Relaxed structures from a DFT study of O on As's site in Ga7AlAs8 (F-43m)

They can include metastable forms and reference structures, such as a clean host or a free molecule. Learned potentials proposed many of the starting structures, and made any amorphous part.

A periodic cell (Al4As31Ga28O, charge +1), relaxed in r2SCAN with forces of up to 0.12 eV/Å left:
64
Lattice="0 11.3396 0 -11.3396 0 0 0 0 11.3396" pbc="T T T"
Ga -11.329 -0.001 -0.001
Ga -8.501 2.877 0.002
Al -11.315 5.66 0.061
Ga -8.51 8.484 0.054
As -7.115 1.38 1.384
As -1.398 1.423 1.42
As -4.199 4.303 1.374
As -1.425 7.083 1.436
As -9.915 9.94 1.444
As -4.245 9.909 1.416
As -9.831 4.269 1.525
As -7.094 7.021 1.514
Ga -5.386 2.575 2.558
Ga -11.325 2.842 2.838
Ga -11.327 8.494 2.834
Ga -5.647 8.488 2.845
Ga -2.794 11.304 2.817
Ga -8.502 0.006 2.883
Ga -2.846 5.702 2.887
Ga -8.4 5.586 3.107
As -4.216 1.375 4.291
As -9.842 1.522 4.275
As -1.415 4.258 4.253
As -4.39 6.978 4.307
As -9.924 7.089 4.31
As -7.095 9.899 4.258
As -1.411 9.897 4.278
O -7.342 4.561 4.57
Al -6.049 5.488 5.505
Ga -8.408 3.1 5.589
Al -11.322 0.054 5.668
Ga -2.847 2.881 5.682
Ga -0.04 5.692 5.695
Ga -8.531 8.537 5.718
Ga -2.912 8.464 5.671
Ga -5.716 11.336 5.67
As -7.086 1.524 7.018
As -4.382 4.284 6.979
As -1.428 1.447 7.08
As -9.916 4.315 7.093
As -7.11 7.075 7.069
As -1.452 7.106 7.103
As -4.273 9.939 7.085
As -9.943 9.966 7.107
Ga -2.829 0.008 8.495
Ga -8.507 0.062 8.482
Ga -11.327 2.84 8.491
Ga -5.647 2.846 8.498
Ga -8.523 5.724 8.538
Ga -2.906 5.668 8.455
Ga -5.673 8.488 8.484
Ga -0.008 8.521 8.518
As -9.921 1.444 9.939
As -4.254 1.413 9.919
As -7.091 4.262 9.906
As -1.404 4.286 9.892
As -4.27 7.084 9.928
As -7.107 9.908 9.901
As -1.424 9.933 9.928
As -9.95 7.102 9.968
Ga -2.791 2.823 11.296
Ga -5.706 5.678 11.336
Ga -2.828 8.495 11.335
Al -5.656 11.299 11.31

A periodic cell (Al4As31Ga28O, charge -1), relaxed in r2SCAN with forces of up to 0.29 eV/Å left:
64
Lattice="0 11.3396 0 -11.3396 0 0 0 0 11.3396" pbc="T T T"
Al -5.696 0.037 0.038
Ga -2.86 2.85 0.043
As -9.945 4.247 1.315
As -7.076 7.118 1.344
As -1.407 1.431 1.432
As -7.104 1.517 1.428
As -1.442 7.09 1.415
As -9.925 9.946 1.418
As -4.269 9.929 1.42
As -4.338 4.263 1.457
Ga -8.189 5.348 2.66
Ga -8.489 0.053 2.809
Ga -2.922 0.09 2.836
Ga -11.303 2.876 2.824
Ga -2.887 5.677 2.83
Ga -11.29 8.453 2.82
Ga -5.677 8.474 2.832
Ga -6.277 3.44 2.963
As -9.754 6.93 4.122
As -4.444 1.625 4.151
As -1.42 4.268 4.236
As -7.084 9.937 4.228
As -1.424 9.936 4.22
As -9.803 1.546 4.271
As -4.396 6.957 4.304
O -6.848 4.074 5.008
Al -11.299 0.045 5.62
Ga -5.632 0.052 5.608
Ga -2.887 2.834 5.615
Ga -11.279 5.686 5.598
Ga -8.494 8.45 5.595
Ga -2.88 8.46 5.618
Ga -8.285 2.969 5.744
Al -5.861 5.381 5.71
As -1.432 1.422 7.026
As -1.395 7.086 7.024
As -9.91 9.905 7.008
As -4.248 9.935 7.037
As -7.033 1.402 7.117
As -4.233 4.237 7.112
As -9.886 4.289 7.073
As -7.094 7.05 7.053
Ga -0.011 2.841 8.445
Ga -5.672 8.514 8.448
Ga -8.504 11.315 8.448
Ga -2.832 0.008 8.477
Ga -5.637 2.833 8.543
Ga -8.513 5.71 8.527
Ga -2.802 5.676 8.465
Ga -0.003 8.524 8.45
As -9.953 1.382 9.843
As -1.425 4.248 9.91
As -7.087 4.267 9.917
As -9.953 7.126 9.92
As -4.222 7.117 9.857
As -7.079 9.948 9.901
As -1.418 9.927 9.898
As -4.237 1.399 9.952
Ga -0.013 0.008 11.328
Ga -8.549 2.795 11.262
Ga -5.621 5.714 11.295
Al -0.034 5.693 11.314
Ga -8.511 8.546 11.316
Ga -2.84 8.527 11.328

A periodic cell (Al4As31Ga28O, charge +1), relaxed in r2SCAN:
64
Lattice="0 11.3396 0 -11.3396 0 0 0 0 11.3396" pbc="T T T"
Al -5.71 0.023 0.033
Ga -8.569 2.808 0.005
Ga -2.868 2.866 0.03
Ga -5.645 5.731 0.004
Al -0.049 5.671 0.007
As -1.428 7.2 1.336
As -10.029 9.933 1.336
As -7.121 1.441 1.434
As -1.46 1.415 1.415
As -9.944 4.272 1.413
As -4.269 4.292 1.437
As -7.099 7.117 1.416
As -4.246 9.976 1.414
Ga -8.565 0.008 2.8
Ga -11.334 2.824 2.822
Ga -5.682 2.852 2.848
Ga -8.501 5.671 2.825
Ga -2.838 5.739 2.808
Ga -5.652 8.514 2.824
Ga 0.001 8.506 2.83
Ga -2.859 0.03 2.869
As -1.442 4.238 4.235
As -9.925 7.084 4.244
As -1.419 9.929 4.243
As -7.07 9.956 4.233
As -9.947 1.409 4.267
As -4.27 1.434 4.289
As -7.095 4.264 4.257
As -4.258 7.107 4.271
Ga -11.324 5.632 5.638
Ga -8.467 8.492 5.629
Al -0.04 0.005 5.679
Ga -8.499 2.825 5.659
Ga -2.838 2.807 5.734
Al -5.666 5.665 5.673
Ga -2.839 8.541 5.669
Ga -5.633 11.338 5.732
As -9.875 9.967 7.048
As -7.091 1.418 7.105
As -9.918 4.236 7.085
As -4.244 4.27 7.111
As -7.077 7.091 7.085
As -1.449 7.052 7.058
As -1.435 1.338 7.192
As -4.167 9.931 7.197
Ga -11.076 8.26 8.246
Ga -8.502 0.016 8.544
Ga -11.337 2.823 8.504
Ga -5.648 2.823 8.508
Ga -8.471 5.638 8.487
Ga -5.666 8.506 8.503
Ga -2.836 5.672 8.552
Ga -2.725 11.23 8.795
As -10.029 1.334 9.945
As -7.073 4.238 9.945
As -1.423 4.235 9.93
As -4.175 7.194 9.935
As -7.078 9.929 9.925
As -4.257 1.408 9.977
As -9.898 7.047 9.958
O -1.697 10.184 10.197
Ga -2.729 8.787 11.232
Ga -0.29 11.219 11.228
Ga -8.51 8.542 11.338

A periodic cell (Al4As31Ga28O, charge -1), relaxed in r2SCAN with forces of up to 0.11 eV/Å left:
64
Lattice="0 11.3396 0 -11.3396 0 0 0 0 11.3396" pbc="T T T"
Al -5.663 0.004 0.008
Ga -2.807 2.825 0.023
Al 0.001 5.675 0.009
Ga -8.524 8.544 0.013
As -1.399 7.181 1.332
As -4.151 9.944 1.327
As -7.082 1.423 1.423
As -1.359 1.442 1.408
As -9.918 4.256 1.423
As -4.248 4.261 1.408
As -7.086 7.106 1.406
As -9.923 9.998 1.379
Ga -8.504 0.006 2.847
Ga -2.793 0.049 2.806
Ga -5.658 2.841 2.838
Ga -8.502 5.686 2.831
Ga -2.827 5.724 2.782
Ga -5.612 8.517 2.78
Ga -11.291 8.554 2.797
Ga -11.337 2.845 2.858
As -4.253 7.086 4.246
As -1.404 9.935 4.236
As -9.931 1.409 4.276
As -4.252 1.405 4.258
As -7.093 4.253 4.254
As -1.428 4.278 4.254
As -9.936 7.092 4.252
As -7.063 9.918 4.251
Ga -2.832 8.509 5.648
Ga -8.504 2.83 5.684
Ga -2.833 2.804 5.699
Al -5.677 5.665 5.669
Ga 0.001 5.671 5.68
Ga -8.536 8.509 5.694
Ga -5.663 11.338 5.693
Al -0.006 11.335 5.701
As -7.095 1.401 7.109
As -9.936 4.242 7.099
As -4.259 4.24 7.09
As -7.102 7.085 7.09
As -1.435 7.089 7.081
As -4.23 9.908 7.102
As -1.429 1.346 7.165
As -10 9.905 7.166
Ga -8.55 0.018 8.545
Ga -11.312 2.796 8.546
Ga -5.628 2.781 8.521
Ga -8.556 5.708 8.511
Ga -2.841 5.663 8.497
Ga -5.674 8.5 8.497
Ga -0.261 8.591 8.619
Ga -2.697 11.071 8.653
O -1.848 9.455 9.475
As -4.167 1.336 9.944
As -7.079 4.265 9.908
As -1.412 4.256 9.924
As -4.255 7.084 9.911
As -10 7.163 9.941
As -7.081 9.931 9.923
As -9.947 1.388 10.006
Ga -2.704 8.625 11.075
Ga -0.259 11.132 11.16
Ga -8.498 2.841 11.332
Ga -5.671 5.677 11.338

A periodic cell (Al4As31Ga28O, atomic moments summing to 0.6 μB), relaxed in r2SCAN with forces of up to 0.14 eV/Å left:
64
Lattice="0 11.3396 0 -11.3396 0 0 0 0 11.3396" pbc="T T T"
Al -0.002 5.667 -0.001
As -7.087 1.416 1.414
As -1.416 1.368 1.359
As -9.924 4.253 1.414
As -4.243 4.255 1.409
As -7.086 7.097 1.409
As -1.407 7.15 1.354
As -9.973 9.925 1.36
As -4.19 9.934 1.353
Ga -8.535 0.004 2.812
Ga -2.83 0.007 2.829
Ga -11.337 2.806 2.811
Ga -5.669 2.84 2.832
Ga -8.501 5.672 2.833
Ga -2.834 5.705 2.805
Ga -11.334 8.511 2.829
Ga -5.636 8.507 2.805
As -7.087 4.254 4.249
As -1.413 4.26 4.242
As -7.081 9.928 4.242
As -1.413 9.927 4.249
As -9.936 1.405 4.261
As -4.254 1.412 4.253
As -9.929 7.087 4.254
As -4.253 7.088 4.256
Ga -8.506 2.835 5.662
Ga -2.833 2.814 5.689
Al -5.675 5.667 5.67
Ga -0.005 5.693 5.701
Ga -8.529 8.509 5.69
Ga -2.833 8.508 5.667
Ga -5.649 11.336 5.699
Al -0.007 11.334 5.691
As -7.09 1.416 7.091
As -1.429 1.36 7.145
As -9.925 4.251 7.091
As -4.249 4.253 7.088
As -7.089 7.092 7.089
As -1.418 7.149 7.139
As -9.984 9.91 7.148
As -4.194 9.924 7.137
Ga -8.523 0.002 8.502
Ga -5.641 2.805 8.507
Ga 0.001 2.818 8.502
Ga -8.537 5.702 8.508
Ga -2.829 5.674 8.497
Ga -5.667 8.512 8.497
Ga -0.186 8.661 8.694
Ga -2.684 11.161 8.688
As -9.986 1.355 9.937
As -4.203 1.359 9.929
As -7.082 4.26 9.913
As -1.413 4.252 9.914
As -9.984 7.14 9.93
As -4.196 7.145 9.912
As -7.089 9.927 9.913
O -1.45 9.885 9.943
Ga -2.678 8.662 11.177
Ga -0.186 11.153 11.187
Ga -8.526 2.814 11.335
Ga -2.832 2.831 11.33
Ga -5.644 5.697 11.338
Ga -8.51 8.509 11.33
Al -5.674 11.338 11.338

A periodic cell (Al4As31Ga28O, atomic moments summing to 0.5 μB), relaxed in r2SCAN with forces of up to 0.29 eV/Å left:
64
Lattice="0 11.3396 0 -11.3396 0 0 0 0 11.3396" pbc="T T T"
Ga -8.437 2.819 0.003
Al -11.281 5.639 0.043
Ga -5.626 5.637 0.004
Ga -8.47 8.46 0.016
As -7.032 1.374 1.388
As -1.36 1.396 1.416
As -4.2 4.216 1.398
As -1.384 7.05 1.433
As -9.871 9.904 1.431
As -4.208 9.883 1.411
As -9.805 4.222 1.488
As -7.047 7.007 1.477
Ga -8.444 0 2.833
Ga -11.292 2.823 2.839
Ga -5.641 2.813 2.848
Ga -2.84 5.653 2.838
Ga -11.28 8.461 2.826
Ga -5.615 8.463 2.835
Ga -2.766 11.288 2.821
Ga -8.362 5.556 3.053
As -4.184 1.377 4.226
As -1.394 4.244 4.248
As -7.046 9.898 4.248
As -9.806 1.485 4.258
As -4.342 6.96 4.286
As -9.863 7.052 4.283
As -1.361 9.876 4.261
O -7.332 4.553 4.633
Al -5.995 5.47 5.522
Ga -5.63 0.003 5.645
Ga -8.374 3.062 5.6
Al -11.281 0.023 5.663
Ga -2.825 2.826 5.656
Ga -11.335 5.672 5.669
Ga -2.864 8.446 5.66
Ga -8.476 8.509 5.684
As -7.032 1.485 7.023
As -4.325 4.248 6.987
As -1.388 1.418 7.072
As -9.894 4.279 7.082
As -7.083 7.05 7.066
As -1.411 7.076 7.084
As -9.901 9.925 7.087
As -4.243 9.908 7.078
Ga -8.46 0.012 8.468
Ga -11.286 2.814 8.491
Ga -5.611 2.829 8.503
Ga -2.846 5.642 8.451
Ga -8.494 5.681 8.516
Ga -11.319 8.497 8.504
Ga -5.639 8.454 8.48
Ga -2.798 11.327 8.49
As -9.867 1.413 9.921
As -4.21 1.394 9.918
As -7.055 4.248 9.909
As -1.364 4.243 9.899
As -9.917 7.071 9.942
As -4.222 7.06 9.917
As -7.048 9.892 9.902
As -1.384 9.915 9.923
Ga -2.77 2.813 11.322
Ga -2.784 8.473 11.336
Ga -11.281 11.323 11.335
Al -5.616 11.295 11.322

A periodic cell (Al4As31Ga28O, atomic moments summing to 0.5 μB), relaxed in r2SCAN with forces of up to 0.34 eV/Å left:
64
Lattice="0 11.3396 0 -11.3396 0 0 0 0 11.3396" pbc="T T T"
Al -5.666 0.017 0.015
Ga -8.495 2.843 0
Ga -2.837 2.837 0.002
Al -11.317 5.669 0.022
Ga -5.665 5.672 0.003
Ga -8.499 8.496 0.009
As -1.408 1.423 1.417
As -4.282 4.254 1.448
As -1.413 7.086 1.415
As -9.914 9.93 1.417
As -4.249 9.921 1.41
As -7.073 1.472 1.452
As -9.856 4.265 1.465
As -7.082 7.048 1.46
Ga -8.488 0.015 2.823
Ga -2.839 0.007 2.826
Ga -11.323 2.847 2.824
Ga -2.846 5.68 2.833
Ga -11.324 8.495 2.827
Ga -5.654 8.493 2.834
Ga -5.79 2.974 2.987
Ga -8.357 5.543 3.013
As -9.851 1.486 4.245
As -4.272 1.456 4.244
As -1.412 4.256 4.244
As -7.081 9.927 4.244
As -4.348 6.989 4.27
As -9.88 7.062 4.253
As -1.416 9.917 4.258
O -7.072 4.327 4.417
Al -5.94 5.414 5.452
Ga -8.358 2.991 5.564
Al -11.309 0.03 5.661
Ga -5.657 0.007 5.653
Ga -2.836 2.842 5.667
Ga -11.335 5.679 5.656
Ga -8.496 8.506 5.669
Ga -2.88 8.46 5.659
As -7.06 1.471 7.039
As -9.872 4.28 7.044
As -4.327 4.264 6.995
As -7.078 7.017 7.003
As -1.409 1.425 7.075
As -1.418 7.085 7.076
As -9.915 9.929 7.077
As -4.255 9.922 7.076
Ga -8.5 0.025 8.476
Ga -2.828 0.004 8.495
Ga -11.315 2.838 8.479
Ga -5.642 2.846 8.498
Ga -8.494 5.696 8.502
Ga -2.876 5.669 8.454
Ga -11.335 8.51 8.497
Ga -5.67 8.465 8.456
As -9.911 1.428 9.916
As -4.249 1.415 9.923
As -7.08 4.258 9.914
As -1.411 4.268 9.902
As -9.924 7.089 9.928
As -4.254 7.085 9.912
As -7.072 9.925 9.902
As -1.41 9.928 9.915
Ga -11.331 0.006 11.332
Ga -2.827 8.506 11.327

A periodic cell (Al4As31Ga28O, charge -1), relaxed in r2SCAN with forces of up to 0.41 eV/Å left:
64
Lattice="0 11.3396 0 -11.3396 0 0 0 0 11.3396" pbc="T T T"
Ga -2.825 2.837 0.006
Al -11.334 5.664 0.017
Ga -8.499 8.508 0.014
Al -5.668 11.333 0.006
As -7.105 1.438 1.359
As -1.4 1.425 1.427
As -9.88 4.237 1.381
As -4.26 4.273 1.389
As -7.069 7.063 1.404
As -1.422 7.08 1.425
As -9.914 9.937 1.43
As -4.256 9.914 1.424
Ga -8.483 0.045 2.829
Ga -2.898 0.069 2.833
Ga -11.292 2.855 2.827
Ga -6.087 3.249 2.756
Ga -8.033 5.202 2.81
Ga -2.872 5.673 2.841
Ga -11.265 8.434 2.836
Ga -5.667 8.465 2.838
As -4.431 1.607 4.14
As -9.723 6.9 4.142
As -1.41 4.26 4.238
As -7.08 9.928 4.238
As -1.416 9.92 4.236
As -9.796 1.543 4.289
As -4.392 6.948 4.312
O -7.095 4.314 5.056
Al -11.297 0.043 5.628
Ga -5.655 0.061 5.611
Ga -2.888 2.843 5.61
Ga -11.28 5.691 5.612
Ga -8.499 8.45 5.613
Ga -2.886 8.455 5.632
Al -5.919 5.438 5.734
Ga -8.331 3.03 5.762
As -1.437 1.425 7.024
As -1.396 7.087 7.037
As -9.916 9.904 7.025
As -4.255 9.946 7.035
As -7.051 1.431 7.103
As -4.258 4.241 7.089
As -9.921 4.296 7.113
As -7.099 7.092 7.099
Ga -2.825 0.002 8.47
Ga -5.634 2.829 8.537
Ga -0.027 2.842 8.456
Ga -8.51 5.707 8.54
Ga -2.813 5.671 8.461
Ga -11.336 8.514 8.474
Ga -5.667 8.532 8.466
Ga -8.501 11.319 8.454
As -9.959 1.384 9.844
As -4.227 1.391 9.94
As -7.08 4.259 9.921
As -1.411 4.257 9.915
As -9.946 7.111 9.945
As -4.218 7.121 9.861
As -7.086 9.928 9.912
As -1.414 9.926 9.906
Ga -8.55 2.792 11.262
Ga -5.622 5.72 11.292
Ga -2.823 8.513 11.335
Ga 0.001 11.337 11.334

A periodic cell (Al4As31Ga28O, charge -1), relaxed in r2SCAN with forces of up to 0.19 eV/Å left:
64
Lattice="0 11.3396 0 -11.3396 0 0 0 0 11.3396" pbc="T T T"
Al -5.665 0.003 0.012
Ga -8.452 2.818 0.021
Ga -5.647 5.637 0.036
Al -11.307 5.659 0.04
Ga -8.495 8.49 0.033
As -1.4 1.407 1.411
As -4.24 4.188 1.413
As -1.414 7.076 1.429
As -9.902 9.938 1.44
As -4.248 9.902 1.412
As -6.993 1.479 1.45
As -9.84 4.245 1.483
As -7.101 7.007 1.495
Ga -8.446 0.056 2.807
Ga -11.329 2.836 2.831
Ga -2.88 5.655 2.817
Ga -11.327 8.498 2.833
Ga -5.663 8.478 2.838
Ga -2.821 11.317 2.83
Ga -5.806 3.082 3.07
Ga -8.413 5.545 3.088
As -4.228 1.441 4.182
As -1.422 4.256 4.243
As -7.078 9.933 4.246
As -9.836 1.504 4.257
As -4.379 6.963 4.28
As -9.917 7.081 4.275
As -1.406 9.907 4.265
O -7.546 4.672 4.737
Al -6.042 5.418 5.457
Ga -5.627 0.04 5.616
Ga -2.849 2.82 5.649
Ga -8.436 3.079 5.612
Al -11.299 0.037 5.657
Ga -0.022 5.678 5.675
Ga -8.494 8.513 5.676
Ga -2.901 8.451 5.65
As -7.066 1.501 7.004
As -4.355 4.26 6.966
As -7.077 7.051 7.041
As -1.407 1.423 7.078
As -9.942 4.287 7.113
As -1.444 7.089 7.089
As -9.915 9.936 7.084
As -4.265 9.924 7.074
Ga -8.489 0.051 8.463
Ga -11.335 2.833 8.507
Ga -5.647 2.843 8.493
Ga -2.898 5.648 8.451
Ga -8.5 5.705 8.511
Ga -11.338 8.509 8.502
Ga -5.671 8.48 8.48
Ga -2.829 11.336 8.487
As -9.904 1.43 9.927
As -4.246 1.405 9.914
As -7.078 4.26 9.917
As -1.405 4.268 9.905
As -9.926 7.092 9.943
As -4.264 7.072 9.922
As -7.08 9.929 9.908
As -1.413 9.922 9.921
Ga -2.814 2.833 11.319
Ga -2.827 8.487 11.332
Ga -11.317 11.336 11.336

A periodic cell (Al4As31Ga28O, charge -1), relaxed in r2SCAN with forces of up to 0.24 eV/Å left:
64
Lattice="0 11.3396 0 -11.3396 0 0 0 0 11.3396" pbc="T T T"
Ga -8.485 2.808 0
Ga -5.64 5.66 0.005
Ga -8.493 8.492 0.04
Ga -2.822 8.491 0.003
Ga -11.32 11.329 0.001
Al -11.316 5.64 0.055
As -7.038 1.405 1.364
As -1.402 1.405 1.417
As -4.224 4.217 1.375
As -1.418 7.066 1.439
As -9.903 9.929 1.448
As -4.246 9.903 1.42
As -9.83 4.24 1.479
As -7.085 7.012 1.478
Ga -2.846 0.009 2.842
Ga -8.455 0.059 2.821
Ga -11.315 2.836 2.825
Ga -2.888 5.653 2.83
Ga -11.303 8.468 2.838
Ga -5.66 8.469 2.835
Ga -5.921 3.11 2.855
Ga -8.249 5.42 3.095
As -4.314 1.505 4.135
As -1.416 4.257 4.24
As -9.841 7.017 4.232
As -7.075 9.932 4.24
As -9.825 1.524 4.276
As -4.384 6.963 4.3
As -1.405 9.909 4.25
O -7.479 4.673 4.928
Al -11.31 0.043 5.65
Ga -5.635 0.058 5.598
Ga -2.882 2.83 5.611
Al -6.023 5.491 5.611
Ga -8.423 3.085 5.688
Ga -11.337 5.688 5.657
Ga -8.501 8.503 5.659
Ga -2.895 8.453 5.651
As -7.063 1.486 7.029
As -4.336 4.257 7.003
As -1.432 1.433 7.051
As -9.955 4.299 7.134
As -7.096 7.103 7.099
As -1.428 7.089 7.078
As -9.925 9.93 7.063
As -4.268 9.934 7.058
Ga -8.506 0.032 8.459
Ga -2.831 0 8.479
Ga -5.648 2.838 8.504
Ga -0.015 2.829 8.496
Ga -8.509 5.711 8.533
Ga -2.877 5.664 8.454
Ga -11.333 8.507 8.506
Ga -5.665 8.51 8.491
As -9.924 1.421 9.905
As -4.245 1.4 9.919
As -7.085 4.256 9.922
As -1.405 4.263 9.905
As -4.251 7.09 9.907
As -7.088 9.924 9.898
As -1.416 9.923 9.917
As -9.939 7.089 9.968
Ga -2.808 2.833 11.319
Al -5.664 11.307 11.324

A periodic cell (Al8As63Ga56O, charge +1), relaxed in r2SCAN:
128
Lattice="-11.3396 0 11.3396 0 11.3396 11.3396 -11.3396 11.3396 0" pbc="T T T"
Ga -0.011 0.016 0.017
Ga -8.514 8.521 0.018
As -1.424 1.43 1.433
As -4.26 4.256 1.425
As -7.096 7.092 1.419
As -9.932 9.943 1.438
Ga -5.68 2.841 2.843
Ga -8.508 5.67 2.839
Ga -2.841 5.669 2.845
Ga -11.355 8.514 2.848
Ga -5.665 8.494 2.832
Ga -14.178 11.343 2.851
Ga -8.508 11.341 2.867
As -4.26 1.424 4.259
As -7.092 4.261 4.259
As -1.414 4.26 4.261
As -9.929 7.089 4.251
As -4.256 7.089 4.261
As -12.769 9.921 4.272
As -7.086 9.913 4.251
As -9.841 12.856 4.267
Ga -8.506 2.838 5.67
Ga -2.841 2.844 5.67
Al -5.674 5.672 5.673
Ga -0.041 5.696 5.7
Ga -8.506 8.496 5.672
Ga -2.855 8.517 5.677
Ga -5.697 11.337 5.672
Al -11.305 11.373 5.666
As -7.085 12.848 7.019
As -7.096 1.417 7.092
As -9.927 4.248 7.091
As -4.254 4.261 7.09
As -12.763 7.077 7.076
As -7.083 7.089 7.09
As -1.447 7.113 7.115
As -15.605 9.917 7.077
As -9.918 9.925 7.077
As -4.268 9.943 7.098
As -12.748 12.765 7.071
As -9.918 15.648 7.09
Ga -8.513 0.016 8.522
Ga -11.354 2.847 8.516
Ga -5.664 2.831 8.493
Ga -8.506 5.67 8.497
Ga -2.854 5.675 8.52
Ga -11.34 8.502 8.5
Ga -5.68 8.511 8.514
Ga -0.018 8.526 8.528
Ga -14.157 11.324 8.479
Ga -8.508 11.37 8.471
Ga -2.85 11.36 8.519
Ga -11.321 14.167 8.485
Ga -8.527 17.054 8.543
As -9.931 1.437 9.945
As -7.084 4.248 9.913
As -12.77 4.271 9.923
As -15.607 7.072 9.917
As -9.919 7.078 9.925
As -4.267 7.094 9.945
As -18.435 9.901 9.903
As -12.753 9.916 9.918
As -7.096 9.926 9.928
As -1.436 9.942 9.943
As -15.582 12.741 9.897
As -9.911 12.767 9.919
As -4.267 12.77 9.936
As -12.735 15.604 9.905
As -7.099 15.6 9.918
As -9.952 18.452 9.958
Ga -14.178 2.848 11.344
Ga -8.509 2.867 11.342
Ga -5.697 5.669 11.338
Ga -14.159 8.476 11.324
Al -16.981 11.292 11.293
Ga -11.315 11.321 11.323
Al -5.683 11.345 11.347
Ga -14.124 14.137 11.288
Ga -8.503 14.186 11.349
Ga -5.683 17.005 11.346
Al -11.304 5.665 11.373
Ga -8.508 8.47 11.372
Ga -2.85 8.518 11.362
Al -11.357 17.019 11.363
As -15.581 9.895 12.741
As -18.444 12.71 12.71
As -12.728 12.743 12.745
As -15.541 15.612 12.711
As -7.086 7.016 12.849
As -12.749 7.069 12.764
As -9.911 9.917 12.77
As -4.266 9.934 12.773
As -7.091 12.762 12.762
As -9.929 15.602 12.758
As -12.781 18.432 12.778
As -9.841 4.268 12.859
Ga -16.716 13.885 13.885
Ga -14.126 11.287 14.139
Ga -11.322 8.482 14.168
Ga -8.503 11.35 14.187
Ga -22.674 14.179 14.18
Ga -11.326 14.173 14.174
Ga -14.187 17.024 14.217
Ga -17.004 19.841 14.188
Ga -19.743 16.928 14.44
As -12.737 9.902 15.605
As -7.1 9.918 15.601
As -15.543 12.712 15.614
As -9.931 12.756 15.605
As -12.755 15.587 15.588
As -15.721 18.326 15.62
As -9.92 7.087 15.652
O -18.681 15.924 15.926
Al -17.374 16.844 16.844
Ga -19.742 14.437 16.929
Ga -5.682 11.344 17.007
Al -11.358 11.359 17.021
Ga -14.187 14.216 17.026
Ga -11.336 17.004 17.007
Ga -14.23 19.794 17.008
Ga -8.526 8.54 17.056
As -15.721 15.619 18.327
As -12.78 12.778 18.433
As -18.458 18.408 18.411
As -9.951 9.955 18.454
Ga -17.002 14.187 19.843
Ga -14.228 17.007 19.793
Ga -17.01 19.818 19.819

A periodic cell (Al8As63Ga56O, charge -1), relaxed in r2SCAN with forces of up to 0.12 eV/Å left:
128
Lattice="-11.3396 0 11.3396 0 11.3396 11.3396 -11.3396 11.3396 0" pbc="T T T"
Ga -2.807 2.831 0.025
Ga -5.668 5.675 0.014
Ga -8.508 8.531 0.024
As -1.387 1.413 1.446
As -4.244 4.254 1.427
As -7.085 7.098 1.43
As -9.926 9.95 1.445
Ga -5.668 2.834 2.839
Ga -8.511 5.677 2.84
Ga -11.354 8.518 2.845
Ga -14.164 11.324 2.839
As -1.395 4.256 4.249
As -4.248 1.411 4.252
As -7.087 4.257 4.254
As -9.928 7.097 4.26
As -4.25 7.099 4.25
As -12.762 9.923 4.289
As -7.084 9.96 4.261
As -9.798 12.884 4.304
Ga -2.827 2.843 5.662
Al -5.665 5.68 5.661
Ga -8.497 8.524 5.663
Al -11.29 11.402 5.66
As -1.372 7.081 7.042
As -7.089 1.416 7.075
As -9.929 4.257 7.078
As -4.251 4.258 7.075
As -12.772 7.086 7.084
As -7.086 7.093 7.074
As -15.603 9.918 7.089
As -9.918 9.946 7.079
As -4.238 9.946 7.056
As -7.03 12.735 7.148
As -12.752 12.767 7.086
As -9.89 15.618 7.105
Ga -5.679 2.848 8.497
Ga -14.176 5.671 8.52
Ga -8.503 5.673 8.496
Ga -2.803 5.676 8.466
Ga -11.352 8.525 8.481
Ga -5.662 8.53 8.468
Ga -14.181 11.348 8.506
Ga -8.505 11.346 8.517
Ga -11.333 14.18 8.513
Ga -5.622 14.155 8.566
Ga -8.513 17.041 8.552
As -9.943 1.39 9.864
As -12.755 4.249 9.919
As -7.093 4.259 9.918
As -15.587 7.098 9.941
As -9.936 7.102 9.894
As -4.223 7.111 9.862
As -18.428 9.942 9.936
As -12.763 9.931 9.925
As -7.076 9.931 9.912
As -1.411 9.917 9.919
As -15.608 12.769 9.922
As -9.928 12.757 9.941
As -12.771 15.601 9.935
As -7.082 15.591 9.941
As -4.222 12.727 9.976
As -9.938 18.445 9.964
Ga -8.539 2.791 11.295
Al -11.349 5.687 11.312
Ga -5.625 5.708 11.289
Ga -8.518 8.523 11.308
Ga -2.833 8.502 11.336
Ga -14.185 8.535 11.365
Al -5.662 11.315 11.367
Al -17.038 11.403 11.378
Ga -11.367 11.353 11.362
Ga -14.234 14.202 11.375
Ga -8.505 14.178 11.357
Al -11.36 17.017 11.363
As -9.947 4.242 12.678
As -12.754 7.091 12.749
As -7.077 7.112 12.675
As -9.926 9.923 12.751
As -4.252 9.891 12.784
As -15.612 9.965 12.768
As -7.083 12.749 12.763
As -12.792 12.779 12.77
As -18.439 12.856 12.806
As -15.687 15.614 12.803
As -9.932 15.596 12.767
As -12.779 18.43 12.782
Ga -19.531 16.697 14
Ga -14.163 5.677 14.18
Ga -11.278 8.444 14.181
Ga -17.014 8.532 14.185
Ga -8.505 11.332 14.179
Ga -19.834 11.397 14.175
Ga -14.274 11.442 14.221
Ga -22.628 14.191 14.177
Ga -11.362 14.188 14.186
Ga -14.232 17.012 14.179
Ga -17.018 19.785 14.183
Ga -17.65 14.823 14.288
As -9.749 6.921 15.467
As -15.793 12.97 15.497
As -12.758 9.934 15.555
As -7.09 9.896 15.585
As -9.933 12.755 15.587
As -12.795 15.593 15.6
As -15.736 18.281 15.655
O -18.195 15.404 16.382
Ga -14.149 8.519 16.993
Al -11.343 11.318 16.997
Ga -5.68 11.328 16.998
Ga -16.959 11.408 16.968
Ga -14.239 14.137 16.984
Ga -8.513 14.172 17.001
Ga -22.601 17.02 16.955
Ga -11.358 17.004 16.999
Ga -19.842 19.761 16.968
Ga -14.247 19.782 17
Ga -19.615 14.31 17.119
Al -17.2 16.707 17.069
As -9.91 9.876 18.38
As -12.771 12.745 18.392
As -18.423 18.379 18.427
As -15.569 15.568 18.477
Ga -14.165 11.34 19.84
Ga -8.51 11.308 19.807
Ga -11.363 14.167 19.811
Ga -22.669 19.84 19.834
Ga -17.018 19.832 19.848
Ga -11.335 11.34 22.672
